DFT results

r2SCAN+rVV10 gives BaGe (Cmcm) a crystallographic density D$_x$ of 5.38 g cm⁻³, a decomposition energy (negative if stable) of -34 meV per atom, an E$_{coh}$ of 3.89 eV/atom and a density of states at the Fermi level of 0.24 per eV per atom.
r2SCAN gives LaAu7Zn5 (Imm2) a theoretical E$_{gap}$ of 0.00 eV.
r2SCAN predicts that the (100) surface of MgBeSi2As4 (I-4) has a r²SCAN adsorption energy E$_{ads}$ of molecularly adsorbed H$_2$ of -0.12 eV.
r2SCAN predicts that the (0001) surface of LiGdTe$_2$ (R$\bar{3}$m) (remark: may be polar) has a γ$_{surf}$ of 0.67 J m-2.
HSE06+D3 predicts that Hg$_4$CdSe$_5$ (I$\bar{4}$m2) has a theoretical E$_{gap}$ of 0.18 eV.
r2SCAN gives La$_4$WSi$_5$O$_{18}$ (Pm) a heat of formation of -3.16 eV/atom.
vdW-DF3-opt2 gives Ta$_3$Te$_2$ (I4/mmm) a crystallographic density D$_x$ of 11.92 g cm⁻³, a decomposition energy (negative if stable) of 4 meV per atom and a density of states at the Fermi level of 0.50 per eV per atom.
r2SCAN, without spin-orbit coupling, averaged at 300 K, over all directions predicts that SrMg$_2$As$_2$ (P$\bar{3}$m1) has an average effective mass of holes of 0.64 m_e.
r2SCAN predicts that ScMg$_{11}$Zn (C2/m) has a heat of formation of 0.01 eV/atom.
HSEsol predicts that HgZn7Sn8As16 (I-4) has a net spin moment of 0.00 Bohr magnetons per atom.
r2SCAN gives SrCeN2 (R-3m) a shear modulus of 64 GPa and an elastic modulus (E) of 163 GPa.
the study of adsorption in HSE06 (starting from r2SCAN's structures) gives the (110) surface of TiPt$_2$ (Immm) an energy of oxygen adsorption with the Heyd–Scuseria–Ernzerhof (HSE06) functional of -0.074 eV.